| Crystal | Symmetry | System | Functional | Upper cut-off frequency enclosing 50% of the integrated spectral thermal conductivity κ(ω) for 100 nm grains [cm⁻¹] | Upper cut-off frequency enclosing 90% of the integrated spectral thermal conductivity κ(ω) for 100 nm grains [cm⁻¹] |
|---|---|---|---|---|---|
| AlGeS | R-3m | at 300 K | r2SCAN+rVV10 | 108 | 202 |